{"compound": "rhombohedral Ni3C", "method": "PBEsol+U", "density of electronic states g(E) within roughly 0.4 eV on either side of the Fermi level [states/eV per atom]": 0.422}
{"compound": "Ti3CuZn2", "space_group": "P4/mmm", "system": "(110) surface, 7.8 Å film", "method": "r²SCAN", "WF [eV]": 3.98}
{"compound": "Nb2Sn2S7Se", "space_group": "P3m1", "system": "Bi substituting for Nb (next to 3 S and 3 Se), 1 in 6", "method": "HSE06+D3(BJ)", "density of electronic states g(E) within roughly 0.4 eV on either side of the Fermi level [states/eV per atom]": 0.259}
{"compound": "Nb8C3N5", "space_group": "Amm2", "method": "GGA-PBEsol", "density of electronic states g(E) within roughly 0.4 eV on either side of the Fermi level [states/eV per atom]": 0.434}
{"compound": "Mg4CdZnO6", "space_group": "C2/m", "system": "neutral Zn-site vacancy (V_Zn), simulation box of 48 atoms", "method": "HSE", "theoretical maximum gap around the Fermi energy [eV]": 3.754, "theoretical HOMO-LUMO gap [eV]": 0.194, "total spin moment per cell [μB]": 2, "maximum spin magnetic moment on a single atom [μB]": 0.365}
{"compound": "Ag4AlGa", "space_group": "P321", "method": "HSE", "density of electronic states g(E) within roughly 0.4 eV on either side of the Fermi level [states/eV per atom]": 0.259, "E_mix (ref. Ag2Al and Ag2Ga, both P-62m) [meV atom⁻¹]": 0.863}
{"compound": "CeAgGe(11-20) surface", "space_group": "P63mc", "system": "6.7 Å thick film", "method": "PBEsol+SOC", "surface energy γ [J m⁻²]": 1.28}
{"compound": "Zr2Ru3PdSi3(110) surface", "space_group": "Amm2", "system": "3.5 Å thick film", "method": "WC", "theoretical bandgap [eV]": 0.00}